r²SCAN+D3(BJ)-ATM gives ordered FrBr₀.₄I₀.₆ (No. 12) (remark: doubtful) a hole effective mass (harmonic mean over directions) of 1.864 mₑ.

PET-OMAD-S (machine-learned potential) gives ordered Mg₀.₅Zn₀.₅Sc (No. 225) a G_Hill of 31.29 GPa, a VRH Young's modulus of 80.02 GPa, a c11 of 77.41 GPa, a c12 of 51.72 GPa, a c44 of 55.91 GPa and a Hill-averaged Poisson ratio of 0.279.

r²SCAN predicts that the (100) facet of CdC₄N₂H₄Cl₂ (No. 12) (17.3 Å slab) has a valence band maximum below the vacuum level of 6.74 eV.

HSE06 predicts that a tin dopant on a sulfur site (site 8 of 8) in zinc monosulfide (ZnS) (No. 156) (with 12.5% tin) has a theoretical energy of the lowest unoccupied state relative to the highest occupied state of 0.000 eV.